Compound  Symmetry  Theory  Remark  Result  experiment
NaGaTe2  I4/mcm  DD-RSH-CAM with spin-orbit coupling  -  calculated band gap 1.10 eV  -
antiperovskite Ca3SnO  Pm-3m  r2SCAN  -  shear modulus 52 GPa; Young's modulus 121 GPa  -
Ag2CdGeS4  Pmn21  r2SCAN  -  density 4.77 g/cm³; energy above competing phases -10 meV/atom; cohesive energy 3.26 eV/atom  density 4.8334 g/cm³ (orthorhombic, Pmn2_1, X-ray density)
orthorhombic CsPb2I5  Cmmm  r2SCAN+rVV10  -  volume 46.3 Å³/atom  -
monoclinic La2Mn2Si2C  C2/m  PBE  -  density 5.94 g/cm³; energy above competing phases -42 meV/atom; cohesive energy 5.26 eV/atom; states at Fermi level 0.76 per eV per atom  -
tetragonal Mn2Ga  P4/nmm  r2SCAN  -  largest atomic moment 3.78 μB; magnetisation 0.00 T; size of the spin polarisation at Fermi level 0.0 %; lead of parallel spins over the best other order -5 meV per magnetic atom  Mn2Ga (D0_22, I4/mmm): saturation magnetisation 0.59 T (298 K)
rhombohedral CoC4N3  R-3c  r2SCAN  -  magnetic moment 0.25 μB/atom  -
hexagonal CaPdSb  P63/mmc  r2SCAN  -  volume 24.8 Å³/atom  -
Sr2TeS  R-3m  r2SCAN  -  electronic permittivity by r2SCAN 4.91  -
Ba(OH)Cl·2H2O  P4/nmm  r2SCAN+rVV10  -  volume 11.4 Å³/atom  -
LaTaO4  Cmc21  HSE06  -  calculated least direct gap 5.19 eV; density 7.76 g/cm³; energy above competing phases 7 meV/atom  -
rhombohedral Na4CdAs2  R-3m  r2SCAN+rVV10  -  formation energy -0.49 eV/atom  -
tetragonal HgF2  P4/mmm  r2SCAN  -  magnetic moment 0.00 μB/atom  -
CsNaFe2O4  Pma2  PBE  -  calculated least direct gap 1.71 eV  -
Sr2NiSbO6  I4/m  r2SCAN  -  density 6.11 g/cm³; cohesive energy 4.92 eV/atom; states at Fermi level 0.248 per eV per atom  -
Pr10Si6O20(CN2)N4  P-1  HSE06  4f levels left out  calculated band gap 4.94 eV  -
tetragonal ordered ZnSn0.5Ge0.5N2  P-42m  r2SCAN  -  density 6.37 g/cm³; energy above competing phases 38 meV/atom; cohesive energy 3.83 eV/atom  -
CoPd2Se4  C2/m  r2SCAN  -  calculated band gap 0.00 eV  -
trigonal Co2CrO6  P-31m  r2SCAN+rVV10  -  volume 9.7 Å³/atom  -
rhombohedral CaMnO2  R-3m  PBE0  -  band gap by PBE0 4.64 eV  -
RbRhHg4  P4/mmm  r2SCAN  -  formation energy 0.02 eV/atom  -
chalcopyrite MgSiN2  -  r2SCANh  -  magnetic moment 0.00 μB/atom  -
NbPtIn  F-43m  HSE06  -  calculated least direct gap 1.02 eV  -
trigonal Lu2ThO4F2  P-3m1  HSE06  -  calculated band gap 6.58 eV  -
Cr3MnB2  Fdd2  r2SCAN  -  largest atomic moment 2.15 μB; magnetisation 0.29 T; size of the spin polarisation at Fermi level 7 %  -
half-Heusler LiBeAs  -  r2SCAN+rVV10  -  density 3.54 g/cm³; energy above competing phases 65 meV/atom; cohesive energy 3.37 eV/atom  LiBeAs (ZrSiS type, P4/nmm): density 3.41 g/cm³ (single crystal)
Na3SnIrO5  C2/m  r2SCAN  -  magnetic moment 0.00 μB/atom  -
tetragonal Tl2HgGeSe4  I-42m  r2SCAN  -  bulk modulus 28 GPa  -
tetragonal LiCoAs  P4/nmm  PBE  -  density 5.45 g/cm³; energy above competing phases -37 meV/atom; cohesive energy 3.70 eV/atom; states at Fermi level 0.84 per eV per atom  -
Al2Ti2O7  Cm  r2SCAN  -  formation energy -3.27 eV/atom  -
rhombohedral LiLuO2  R-3m  PBE  -  calculated least direct gap 2.92 eV  -
rock-salt GaN  Fm-3m  r2SCAN+rVV10  -  density 7.46 g/cm³; energy above competing phases 447 meV/atom; cohesive energy 4.18 eV/atom  GaN (P63mc): density 6.095 g/cm³; GaN (wurtzite, P63mc): cohesive energy 4.53 eV per atom